DFT results

* BeCu2GeSe4 [I-42m]: r²SCAN calculated E_P at the smallest direct gap 1.87 eV
* BiMnBaF [P4/nmm], gap: HSE06, wavelength: 193, thickness: 500: r²SCAN calculated E_P at the smallest direct gap 1.63 eV
* PdMnTeO6 [P-31c], gap: HSE06, wavelength: 589, thickness: 200: r2SCAN+U calculated E_P at the smallest direct gap 0.14 eV
* K2LiNbSe4 [Fddd]: r2SCAN+rVV10 calculated E_P at the smallest direct gap 0.04 eV
* SbSe2 [Cmc2_1]: r2SCAN+rVV10 calculated E_P at the smallest direct gap 1.05 eV, calculated energy of the absorption threshold above the fundamental gap 0.07 eV
* Ga3K [I-4m2]: r2SCAN+rVV10 calculated E_P at the smallest direct gap 0.23 eV
* ZrIn2Se3 [P2_1/m]: r²SCAN calculated E_P at the smallest direct gap 0.18 eV, calculated energy of the absorption threshold above the fundamental gap 0.67 eV
* Pb3B2O6 [C2/m]: r²SCAN calculated E_P at the smallest direct gap 1.83 eV
* Pr2O2Te [I4/mmm], gap: HSE06, wavelength: 589, thickness: 500: r²SCAN (remark: 4f levels left out) calculated E_P at the smallest direct gap 3.87 eV
* TaCu3TeSe2S [Cm]: r2SCAN+rVV10 calculated E_P at the smallest direct gap 0.05 eV
* BiO2 [C2/c]: r²SCAN calculated E_P at the smallest direct gap 0.06 eV
* chalcopyrite-type CuPN2: r²SCAN calculated E_P at the smallest direct gap 0.00 eV